Compound  Space group  Method  Result
ZrNbVN3  P6322  LDA  total magnetic moment per atom 0.00 Bohr magnetons per atom
CdS6Se2Zn7  P3m1  PBEsol  min. optical phonon freq. at Γ (imag. as negative) 27.36 1/cm; average ε∞ 6.431; mean phonon thermal conductivity κph at a temperature of 300 K 10.48 W m⁻¹ K⁻¹; lattice thermal conductivity perpendicular to the c axis at 300 K 11.59 W m⁻¹ K⁻¹; κL along the c axis at 300 K 8.271 W m⁻¹ K⁻¹; lattice thermal conductivity (κxx + κyy + κzz)/3 at 300 K with one isotope per element 10.99 W m⁻¹ K⁻¹
Sc4ZrRh  P4/mmm  AM05  calculated energy band gap 0.00 eV
ScInN2 (scandium indium nitride)  Pmmm  PET-OMAD-S (machine-learned potential)  formation energy from the elements -0.94 eV per atom